{"formula": "C40 niobium disilicide(0001) slab", "sg": "P6422", "case": "4.4 Å thick film", "xc": "PET-OMat-S (machine-learned potential)", "remark": "doubtful", "γ_surf [J m-2]": 1.89}
{"formula": "lithium calcium orthosilicate(100) slab", "sg": "I-42m", "case": "7.5 Å thick film", "xc": "BLYP+D3(BJ)", "remark": "doubtful: it includes the strain energy of another functional's geometry", "γ_surf [J m-2]": 1.84}
{"formula": "nickel(001) slab", "case": "5.2 Å thick film", "experiment": "Ni (Fm-3m): mean surface energy 1.73 J/m²", "xc": "MEAM (force field)", "γ_surf [J m-2]": 1.94}
{"formula": "rock-salt lanthanum monoarsenide(110) slab", "sg": "Fm-3m", "case": "19.7 Å thick film", "xc": "PBE", "γ_surf [J m-2]": 1.09}
{"formula": "WHfO4(100) slab", "sg": "Pmmm", "case": "7.6 Å thick film", "xc": "PET-OMAD-S (machine-learned potential)", "γ_surf [J m-2]": 1.59}
{"formula": "rutile GeO2", "sg": "P42/mnm", "case": "(110) surface, 9.4 Å film", "xc": "r2SCAN+D3(BJ)-ATM", "γ_surf [J m-2]": 1.43}
{"formula": "CsCl-type ruthenium monoaluminide(110) slab", "case": "6.4 Å thick film", "xc": "PET-OMat-S (machine-learned potential)", "γ_surf [J m-2]": 2.11}
{"formula": "iron trigallide(001) slab", "sg": "P42/mnm", "case": "9.8 Å thick film", "xc": "PET-OMat-S (machine-learned potential)", "γ_surf [J m-2]": 1.51}
{"formula": "Ga5P3As2(100) slab", "sg": "I-4m2", "case": "4.0 Å thick film", "xc": "PBE", "γ_surf [J m-2]": 0.50}
{"formula": "HfTiGe2Si2(100) slab", "sg": "C2", "case": "6.5 Å thick film", "xc": "LDA", "remark": "doubtful: it includes the strain energy of another functional's geometry", "γ_surf [J m-2]": 1.93}
{"formula": "Au2Cu3(001) slab", "sg": "C2/m", "case": "5.6 Å thick film", "experiment": "Cu0.6Au0.4 (alloy): mean surface energy 0.93 J/m² (1123 K)", "xc": "PET-OMat-S (machine-learned potential)", "γ_surf [J m-2]": 1.14}
{"formula": "PtPdGe2", "sg": "Pmn21", "case": "(100) surface, 7.3 Å film", "xc": "PBE", "remark": "doubtful: it includes the strain energy of another functional's geometry", "γ_surf [J m-2]": 1.23}
{"formula": "Sc2InN3", "sg": "I4/mmm", "case": "(110) surface, 4.5 Å film", "xc": "LDA", "remark": "doubtful: it includes the strain energy of another functional's geometry", "γ_surf [J m-2]": 1.27}
{"formula": "IrPdSi2(100) slab", "sg": "Pmn21", "case": "3.5 Å thick film", "xc": "PET-MAD-S 1.6 (machine-learned potential)", "γ_surf [J m-2]": 1.50}
{"formula": "CdZnPF(11-20) slab", "sg": "P-6m2", "case": "6.1 Å thick film", "xc": "PET-MAD-S 1.6 (machine-learned potential)", "γ_surf [J m-2]": 0.46}
{"formula": "ZrTi", "sg": "P-3m1", "case": "(10-10) surface, 7.9 Å film", "xc": "PBEsol", "γ_surf [J m-2]": 1.88}
{"formula": "ilmenite-type LN(0001) slab", "sg": "R-3", "case": "14.2 Å thick film", "xc": "PBE", "remark": "doubtful: it includes the strain energy of another functional's geometry", "γ_surf [J m-2]": 0.32}
{"formula": "CuPt-ordered In2PAs(11-20) slab", "case": "10.6 Å thick film", "xc": "PBE+D4", "remark": "doubtful: it includes the strain energy of another functional's geometry", "γ_surf [J m-2]": 0.71}
{"formula": "HfNb2CN2(10-10) slab", "sg": "P-3m1", "case": "8.2 Å thick film", "xc": "vdW-DF-C09", "remark": "doubtful: it includes the strain energy of another functional's geometry", "γ_surf [J m-2]": 2.99}
{"formula": "GeSb2Se4(11-20) slab", "sg": "R-3m", "case": "3.8 Å thick film", "xc": "PBEsol", "γ_surf [J m-2]": 0.06}
{"formula": "FeNiB2", "sg": "P21/m", "case": "(010) surface, 9.1 Å film", "xc": "rev-vdW-DF2", "remark": "doubtful: it includes the strain energy of another functional's geometry", "γ_surf [J m-2]": 3.27}
{"formula": "NaSbSSe(11-20) slab", "sg": "R3m", "case": "8.1 Å thick film", "xc": "PBE", "γ_surf [J m-2]": 0.19}
{"formula": "Ag2Tl2AsCl", "sg": "Pmn21", "case": "(100) surface, 9.2 Å film", "xc": "PBEsol", "remark": "doubtful: it includes the strain energy of another functional's geometry", "γ_surf [J m-2]": 0.31}
{"formula": "KTiPBr(11-20) slab", "sg": "R3m", "case": "3.8 Å thick film", "xc": "PBEsol", "γ_surf [J m-2]": 0.35}